Simulation summary

1. cubic SrHfO₃ [Pm3̄m, #221]: PW91 (remark: doubtful: it includes the strain energy of another functional's geometry) total-energy difference E − E_I4/mcm 28.09 meV/atom